Ti<sub>5</sub>Re<sub>23</sub>Cu (Cm), no spin by r²SCAN => energy of formation -0.2 eV per atom
Ti<sub>2</sub>VO<sub>5</sub> (Cmcm), (100) surface plane by r²SCAN => work function 3.5 eV